Relaxed structures from a DFT study of the Te vacancy at the Te core of the 30° Shockley partial in CdTe (F-43m)

They can include metastable forms and reference structures, such as a clean host or a free molecule. Learned potentials proposed many of the starting structures, and made any amorphous part.

The defect in the dipole's cell (Cd288Te287, charge +2), relaxed in r2SCAN:
575
Lattice="24.8616 -22.7179 1.0841 23.4425 22.7179 -1.3517 0 0 18.5481" pbc="T T T"
Cd 33.181 11.862 -0.669
Te 30.522 10.884 -0.552
Cd 17.089 11.767 -0.551
Te 17.119 14.626 -0.551
Te 19.815 7.054 -0.486
Te 27.887 7.083 -0.457
Cd 30.543 8.054 -0.531
Te 22.475 10.84 -0.488
Cd 25.15 11.789 -0.488
Te 25.162 14.632 -0.462
Cd 19.81 15.557 -0.473
Cd 27.834 15.588 -0.499
Cd 27.957 4.251 -0.361
Cd 22.495 7.996 -0.448
Te 19.875 18.408 -0.39
Te 27.874 18.431 -0.42
Cd 22.566 19.371 -0.368
Te 30.873 -0.51 -0.135
Cd 25.515 0.466 -0.145
Cd 33.483 0.515 -0.135
Te 20.374 -4.262 0.123
Cd 23.039 -3.316 0.05
Cd 31.103 -3.348 0.101
Te 36.619 -4.21 0.199
Cd 15.041 -3.359 0.233
Te 17.776 -8.044 0.344
Cd 36.597 -7.093 0.318
Cd 12.418 -7.087 0.629
Cd 39.327 -3.384 0.605
Te 9.736 -8.026 0.727
Te 12.372 -4.231 0.733
Cd 7.101 -3.344 0.893
Te 39.593 -0.506 0.91
Te 47.596 -0.502 0.854
Cd 44.945 0.466 0.914
Te 7.267 -0.494 1.079
Cd 4.593 0.487 1.115
Te 4.892 3.318 1.323
Cd 7.59 4.279 1.339
Cd 39.954 4.377 1.321
Te 7.655 7.117 1.435
Te 39.931 7.18 1.403
Cd 37.233 0.759 1.565
Te 37.253 3.514 1.636
Cd 10.365 8.003 1.573
Cd 34.537 8.128 1.625
Te 34.533 10.944 1.641
Cd 13.069 11.803 1.644
Te 13.155 3.253 1.695
Te 15.772 7.064 1.745
Cd 15.846 4.218 1.831
Te 31.901 7.114 1.784
Cd 18.461 7.996 1.825
Te 18.445 10.845 1.774
Te 26.5 10.856 1.829
Cd 21.13 11.779 1.828
Cd 29.168 11.814 1.772
Te 21.15 14.626 1.846
Te 29.171 14.65 1.809
Te 21.264 3.294 1.942
Cd 31.935 4.291 1.867
Te 23.858 7.071 1.877
Cd 26.528 8.019 1.86
Cd 23.83 15.577 1.861
Te 23.889 18.42 1.943
Cd 26.565 19.393 1.92
Te 29.309 3.29 1.964
Cd 23.936 4.233 1.97
Cd 13.512 0.445 2.12
Cd 21.465 0.463 2.139
Te 18.796 -0.478 2.176
Te 26.866 -0.494 2.182
Te 34.869 -0.502 2.194
Cd 29.517 0.465 2.168
Cd 24.4 -18.447 2.439
Te 24.388 -4.261 2.374
Te 32.497 -4.266 2.433
Cd 19.004 -3.304 2.419
Cd 27.058 -3.327 2.367
Te 21.72 -19.425 2.511
Te 24.474 -15.613 2.523
Cd 27.156 -14.658 2.496
Te 27.181 -11.819 2.516
Cd 29.863 -10.882 2.534
Te 21.791 -8.033 2.533
Te 29.854 -8.036 2.486
Cd 24.465 -7.096 2.476
Cd 32.541 -7.126 2.541
Cd 35.185 -3.37 2.481
Cd 19.178 -14.625 2.62
Te 35.246 -11.858 2.621
Cd 21.831 -10.862 2.563
Te 16.343 -4.259 2.582
Te 19.154 -11.805 2.662
Te 37.944 -8.047 2.654
Cd 16.43 -7.084 2.655
Cd 13.773 -10.855 2.84
Cd 40.642 -7.151 2.85
Te 13.759 -8.03 2.912
Te 40.695 -4.286 2.923
Cd 43.408 -3.366 3.015
Cd 8.4 -7.121 3.07
Cd 11.035 -3.24 3.124
Te 8.409 -4.285 3.183
Te 43.598 -0.518 3.224
Cd 40.984 0.512 3.233
Te 3.267 -0.483 3.415
Te 11.161 -0.452 3.425
Cd 8.58 0.612 3.388
Cd 0.61 0.482 3.452
Te 41.188 3.316 3.621
Te 8.943 3.401 3.681
Cd 38.591 8.117 3.733
Cd 11.701 4.233 3.935
Te 11.704 7.08 3.912
Te 35.904 7.215 3.932
Cd 35.857 4.417 3.967
Te 14.409 10.847 3.977
Cd 33.178 11.854 3.973
Cd 14.407 7.985 4.061
Cd 30.541 8.05 4.106
Te 22.479 10.851 4.15
Te 30.518 10.879 4.084
Cd 17.096 11.775 4.091
Cd 25.156 11.798 4.149
Te 17.122 14.632 4.088
Cd 27.84 15.601 4.137
Te 17.233 3.293 4.174
Te 33.287 3.32 4.191
Te 19.823 7.078 4.156
Te 27.885 7.08 4.18
Cd 22.504 8.01 4.192
Te 25.168 14.638 4.175
Cd 19.814 15.56 4.167
Te 19.875 18.41 4.248
Te 27.883 18.439 4.225
Te 25.301 3.292 4.298
Cd 19.909 4.24 4.257
Cd 27.956 4.248 4.275
Cd 22.566 19.373 4.269
Te 14.929 -0.5 4.459
Te 22.835 -0.482 4.468
Te 30.876 -0.512 4.498
Cd 25.496 0.462 4.479
Cd 33.485 0.515 4.5
Cd 17.563 0.486 4.56
Cd 28.408 -18.441 4.729
Te 20.354 -4.254 4.735
Te 28.426 -4.267 4.694
Cd 31.104 -3.35 4.739
Cd 23.019 -3.311 4.677
Te 25.718 -19.406 4.751
Cd 20.431 -18.441 4.838
Te 28.49 -15.603 4.811
Cd 23.156 -14.655 4.848
Cd 31.18 -14.661 4.846
Cd 25.841 -10.878 4.836
Te 25.815 -8.04 4.795
Cd 20.438 -7.084 4.847
Cd 28.493 -7.109 4.8
Te 36.62 -4.206 4.837
Te 20.477 -15.613 4.927
Te 23.162 -11.822 4.875
Te 31.214 -11.815 4.856
Cd 33.908 -10.898 4.935
Te 33.915 -8.036 4.872
Cd 15.033 -3.293 4.938
Cd 17.807 -10.861 4.981
Te 17.772 -8.038 4.962
Cd 36.598 -7.089 4.958
Te 15.124 -11.785 5.143
Cd 39.328 -3.381 5.244
Cd 12.413 -7.101 5.252
Te 12.4 -4.282 5.347
Te 9.737 -8.041 5.376
Cd 7.106 -3.289 5.516
Te 39.596 -0.503 5.548
Te 47.589 -0.501 5.498
Te 7.227 -0.451 5.641
Cd 44.939 0.468 5.555
Cd 4.583 0.512 5.744
Cd 12.64 0.352 5.923
Te 4.869 3.338 5.967
Cd 7.57 4.29 6.011
Cd 39.955 4.371 5.956
Te 39.933 7.174 6.034
Te 7.652 7.13 6.09
Cd 37.233 0.757 6.201
Te 13.042 3.207 6.221
Cd 10.36 8.017 6.233
Te 37.253 3.512 6.271
Cd 34.538 8.119 6.262
Te 34.535 10.933 6.278
Cd 13.069 11.807 6.286
Te 15.746 6.992 6.381
Te 31.9 7.111 6.42
Te 18.435 10.82 6.412
Cd 29.169 11.816 6.408
Te 29.173 14.649 6.443
Cd 15.762 4.112 6.458
Cd 31.935 4.288 6.503
Te 23.862 7.075 6.515
Cd 18.423 7.963 6.466
Cd 26.531 8.022 6.498
Te 26.501 10.858 6.465
Cd 21.117 11.767 6.466
Te 21.147 14.617 6.484
Cd 23.827 15.573 6.497
Te 21.281 3.296 6.584
Te 29.309 3.288 6.601
Cd 23.947 4.239 6.611
Te 23.884 18.417 6.581
Cd 26.559 19.396 6.551
Te 26.866 -0.495 6.803
Te 34.868 -0.502 6.831
Cd 21.514 0.465 6.794
Cd 29.517 0.462 6.798
Te 18.868 -0.479 6.877
Te 24.38 -4.26 6.997
Cd 27.051 -3.327 6.998
Te 21.718 -19.423 7.149
Cd 24.4 -18.445 7.077
Cd 27.159 -14.658 7.136
Te 29.854 -8.037 7.126
Cd 24.462 -7.095 7.107
Te 32.496 -4.267 7.073
Cd 35.184 -3.37 7.12
Cd 19.002 -3.308 7.05
Te 24.476 -15.611 7.162
Te 27.181 -11.818 7.156
Cd 21.83 -10.863 7.195
Cd 29.866 -10.884 7.174
Te 21.789 -8.034 7.159
Cd 32.54 -7.127 7.184
Te 16.364 -4.284 7.237
Cd 19.18 -14.625 7.253
Te 19.152 -11.806 7.288
Te 35.244 -11.844 7.27
Te 37.944 -8.043 7.293
Cd 16.432 -7.093 7.284
Cd 13.774 -10.863 7.476
Te 13.764 -8.047 7.54
Cd 40.641 -7.149 7.489
Te 40.695 -4.284 7.562
Cd 8.394 -7.095 7.701
Cd 43.408 -3.364 7.653
Cd 11.107 -3.285 7.702
Te 8.433 -4.271 7.795
Te 43.596 -0.516 7.866
Cd 40.983 0.515 7.875
Te 3.266 -0.48 8.05
Cd 8.553 0.498 7.97
Te 11.151 -0.5 8.116
Cd 0.613 0.481 8.094
Te 8.92 3.319 8.313
Te 41.187 3.319 8.262
Cd 38.593 8.097 8.367
Cd 11.672 4.155 8.52
Te 11.699 7.024 8.544
Cd 35.856 4.41 8.604
Te 35.903 7.207 8.571
Te 14.404 10.825 8.61
Cd 33.176 11.849 8.604
Cd 14.393 7.957 8.683
Cd 30.542 8.049 8.742
Te 30.516 10.877 8.721
Cd 17.088 11.765 8.724
Te 17.119 14.623 8.724
Te 17.207 3.238 8.793
Te 33.285 3.316 8.829
Te 19.811 7.056 8.788
Te 27.887 7.082 8.817
Cd 22.489 7.999 8.825
Te 22.472 10.842 8.786
Cd 25.148 11.792 8.784
Te 25.164 14.632 8.81
Cd 19.81 15.555 8.802
Cd 27.837 15.595 8.766
Te 14.872 -0.589 8.917
Te 25.309 3.293 8.939
Cd 19.871 4.21 8.877
Cd 27.962 4.251 8.914
Te 19.873 18.406 8.886
Te 27.883 18.431 8.852
Cd 22.563 19.372 8.906
Te 22.888 -0.488 9.11
Te 30.867 -0.512 9.135
Cd 25.538 0.466 9.119
Cd 33.479 0.511 9.137
Cd 17.434 0.402 9.214
Te 28.419 -4.266 9.328
Cd 23.029 -3.319 9.314
Te 25.709 -19.405 9.393
Cd 28.395 -18.435 9.375
Te 25.808 -8.038 9.432
Cd 28.487 -7.109 9.437
Te 20.37 -4.268 9.364
Cd 31.098 -3.35 9.375
Cd 20.431 -18.438 9.477
Te 28.489 -15.597 9.456
Cd 23.155 -14.652 9.486
Cd 31.18 -14.655 9.497
Te 23.157 -11.819 9.513
Te 31.213 -11.81 9.502
Cd 25.837 -10.877 9.474
Te 33.914 -8.04 9.516
Cd 20.444 -7.093 9.48
Te 36.619 -4.207 9.475
Te 20.474 -15.61 9.565
Cd 17.811 -10.876 9.615
Cd 33.91 -10.903 9.59
Te 17.781 -8.057 9.59
Cd 36.596 -7.089 9.597
Cd 15.061 -3.261 9.608
Te 15.131 -11.807 9.772
Cd 12.41 -7.117 9.871
Cd 39.327 -3.381 9.882
Te 9.733 -8.049 10.003
Te 12.422 -4.311 9.976
Cd 7.111 -3.306 10.116
Te 47.591 -0.502 10.142
Te 39.594 -0.504 10.187
Cd 44.942 0.468 10.196
Te 7.218 -0.473 10.285
Cd 4.584 0.511 10.377
Cd 12.8 0.285 10.575
Te 4.872 3.334 10.604
Cd 7.584 4.265 10.628
Cd 39.953 4.374 10.598
Te 7.66 7.106 10.728
Te 39.929 7.177 10.681
Cd 37.231 0.755 10.841
Te 13.072 3.176 10.818
Te 37.253 3.511 10.911
Cd 10.38 7.964 10.875
Cd 34.535 8.114 10.899
Te 34.53 10.927 10.914
Cd 13.064 11.794 10.915
Te 15.749 6.989 11.009
Te 18.433 10.818 11.047
Cd 29.166 11.814 11.042
Cd 15.776 4.113 11.071
Cd 31.936 4.285 11.142
Te 23.859 7.076 11.148
Te 31.898 7.106 11.058
Cd 18.424 7.961 11.095
Cd 26.529 8.021 11.133
Te 26.499 10.858 11.101
Cd 21.115 11.764 11.102
Te 21.144 14.614 11.12
Te 29.174 14.649 11.076
Cd 23.823 15.57 11.129
Te 21.272 3.298 11.211
Te 29.309 3.287 11.24
Cd 23.94 4.24 11.243
Te 23.885 18.414 11.217
Cd 26.562 19.386 11.174
Cd 21.564 0.476 11.417
Cd 29.518 0.461 11.443
Te 18.934 -0.508 11.453
Te 26.868 -0.494 11.459
Te 34.865 -0.503 11.468
Te 24.383 -4.26 11.641
Cd 27.054 -3.327 11.637
Cd 24.399 -18.445 11.72
Cd 24.458 -7.095 11.748
Te 32.492 -4.267 11.709
Cd 19.028 -3.331 11.684
Te 21.717 -19.422 11.789
Te 24.473 -15.611 11.801
Cd 27.156 -14.659 11.779
Te 27.177 -11.819 11.795
Cd 21.826 -10.861 11.834
Cd 29.86 -10.883 11.816
Te 21.784 -8.032 11.804
Te 29.85 -8.036 11.764
Cd 32.537 -7.127 11.823
Cd 35.181 -3.371 11.757
Cd 19.176 -14.626 11.893
Te 35.249 -11.886 11.911
Te 19.149 -11.806 11.933
Te 37.942 -8.054 11.928
Cd 16.446 -7.137 11.918
Te 16.397 -4.327 11.869
Cd 13.779 -10.907 12.105
Te 13.779 -8.092 12.144
Cd 40.639 -7.156 12.124
Te 40.694 -4.29 12.199
Cd 11.054 -3.205 12.215
Cd 8.402 -7.111 12.329
Cd 43.406 -3.368 12.29
Te 8.428 -4.282 12.415
Te 43.596 -0.519 12.504
Cd 8.726 0.46 12.494
Cd 40.984 0.513 12.512
Te 3.271 -0.489 12.685
Cd 0.616 0.48 12.737
Te 11.293 -0.501 12.798
Te 8.934 3.291 12.942
Te 41.186 3.316 12.9
Cd 38.59 8.111 13.015
Cd 11.688 4.064 13.099
Cd 35.857 4.414 13.243
Te 11.72 6.951 13.194
Te 35.903 7.211 13.209
Te 14.401 10.821 13.244
Cd 33.176 11.85 13.241
Cd 14.391 7.955 13.302
Te 17.206 3.23 13.428
Te 19.812 7.056 13.421
Cd 30.541 8.047 13.378
Te 22.472 10.841 13.422
Te 30.517 10.876 13.355
Cd 17.087 11.76 13.358
Cd 25.148 11.791 13.42
Te 17.118 14.619 13.36
Te 25.161 14.633 13.445
Cd 19.809 15.553 13.439
Cd 27.832 15.592 13.392
Te 14.974 -0.604 13.503
Te 33.287 3.318 13.468
Cd 19.868 4.211 13.507
Cd 27.957 4.248 13.55
Te 27.884 7.08 13.453
Cd 22.491 7.997 13.461
Te 19.874 18.404 13.522
Te 27.876 18.433 13.491
Cd 22.565 19.368 13.542
Te 25.302 3.292 13.572
Te 22.86 -0.483 13.775
Te 30.872 -0.51 13.777
Cd 17.564 0.383 13.756
Cd 25.517 0.463 13.769
Cd 33.483 0.513 13.776
Te 25.718 -19.408 14.033
Cd 28.41 -18.447 14.015
Te 20.374 -4.264 14.02
Te 28.421 -4.264 13.968
Cd 23.036 -3.314 13.956
Cd 31.1 -3.348 14.013
Cd 20.429 -18.438 14.115
Te 28.49 -15.608 14.096
Cd 23.151 -14.652 14.123
Cd 31.181 -14.669 14.124
Te 31.213 -11.822 14.136
Cd 25.833 -10.876 14.111
Te 33.914 -8.051 14.149
Te 25.808 -8.037 14.07
Cd 20.444 -7.092 14.129
Cd 28.485 -7.106 14.074
Te 36.617 -4.212 14.11
Te 20.471 -15.61 14.204
Te 23.154 -11.819 14.151
Cd 33.912 -10.916 14.216
Te 17.777 -8.055 14.249
Cd 36.595 -7.096 14.23
Cd 15.143 -3.29 14.22
Cd 17.809 -10.877 14.261
Te 15.123 -11.791 14.431
Cd 12.447 -7.17 14.462
Te 12.464 -4.343 14.463
Cd 39.325 -3.385 14.517
Te 9.742 -8.042 14.641
Cd 7.097 -3.321 14.713
Te 39.592 -0.507 14.822
Te 47.593 -0.506 14.78
Cd 44.943 0.466 14.832
Te 7.307 -0.474 14.863
Cd 4.628 0.478 14.984
Te 4.9 3.311 15.246
Cd 7.605 4.266 15.246
Cd 39.954 4.374 15.235
Te 39.931 7.177 15.319
Te 7.662 7.099 15.364
Cd 37.232 0.758 15.478
Te 13.112 3.188 15.532
Te 37.253 3.513 15.549
Cd 10.384 7.956 15.486
Cd 34.537 8.122 15.536
Cd 13.064 11.793 15.55
Te 15.759 7.04 15.647
Te 34.532 10.939 15.552
Cd 15.818 4.196 15.701
Te 31.899 7.113 15.696
Cd 18.451 7.979 15.733
Te 18.439 10.831 15.685
Te 26.493 10.851 15.738
Cd 21.123 11.772 15.74
Cd 29.163 11.795 15.68
Te 29.144 14.632 15.713
Cd 14.043 0.546 15.784
Te 21.264 3.294 15.845
Cd 31.935 4.291 15.778
Te 23.855 7.07 15.785
Cd 26.525 8.014 15.77
Te 21.149 14.62 15.757
Cd 23.83 15.573 15.769
Cd 26.561 19.4 15.818
Te 29.308 3.29 15.876
Cd 23.936 4.233 15.879
Te 23.889 18.418 15.855
Te 18.853 -0.49 16.14
Te 26.868 -0.493 16.098
Te 34.867 -0.503 16.106
Cd 21.509 0.472 16.082
Cd 29.518 0.465 16.081
Te 24.385 -4.26 16.283
Te 32.494 -4.267 16.345
Cd 19.059 -3.31 16.342
Cd 27.056 -3.326 16.278
Te 21.718 -19.424 16.424
Cd 24.399 -18.446 16.353
Te 24.47 -15.612 16.436
Cd 27.152 -14.658 16.411
Te 27.176 -11.819 16.429
Cd 29.858 -10.881 16.443
Te 21.789 -8.034 16.445
Te 29.85 -8.035 16.397
Cd 24.463 -7.094 16.387
Cd 35.183 -3.372 16.392
Cd 19.177 -14.624 16.533
Te 35.251 -11.896 16.54
Cd 21.828 -10.864 16.474
Cd 32.537 -7.126 16.452
Te 16.411 -4.314 16.513
Te 19.15 -11.805 16.576
Te 37.941 -8.056 16.564
Cd 16.429 -7.144 16.571
Cd 13.77 -10.856 16.76
Te 13.743 -8.03 16.826
Cd 40.638 -7.156 16.759
Te 40.694 -4.29 16.834
Cd 11.111 -4.053 16.834
Cd 43.406 -3.369 16.925
Cd 8.361 -7.154 16.963
Te 8.356 -4.297 17.056
Te 43.593 -0.52 17.138
Cd 40.982 0.513 17.147
Te 3.302 -0.479 17.312
Cd 8.048 0.713 17.258
Cd 0.637 0.478 17.363
Te 41.187 3.316 17.536
Te 9.002 3.312 17.582
Cd 38.59 8.117 17.647
Te 11.711 6.978 17.831
Te 35.903 7.215 17.846
Cd 11.82 4.113 17.873
Cd 35.856 4.418 17.879
Te 14.401 10.831 17.883
Cd 14.394 7.968 17.959
Te 17.194 3.27 18.069
Te 33.286 3.32 18.104
Te 25.301 3.294 18.209
Cd 19.885 4.208 18.152
Te 14.713 -0.541 18.313
Te 22.857 -0.487 18.406
Cd 17.41 0.442 18.403
Cd 28.409 -18.449 18.641
Te 28.424 -4.265 18.606
Te 25.72 -19.409 18.664
Te 28.488 -15.61 18.724
Cd 25.836 -10.876 18.748
Te 25.812 -8.038 18.707
Cd 28.49 -7.108 18.711
Cd 20.43 -18.44 18.751
Te 20.474 -15.612 18.841
Cd 23.152 -14.653 18.761
Cd 31.172 -14.656 18.752
Te 23.158 -11.82 18.788
Te 31.212 -11.813 18.765
Cd 33.909 -10.905 18.838
Te 33.915 -8.043 18.779
Cd 20.446 -7.093 18.765
Cd 17.81 -10.868 18.903
Te 15.125 -11.784 19.061
